Computed values

SCAN+rVV10 gives tetragonal AgSbSn₂ (#123) an electronic density of states near the Fermi level (within about 0.2 eV) of 0.532 states/eV per atom and a mean magnitude of the group velocity on the Fermi surface of 9.141 10⁵ m/s.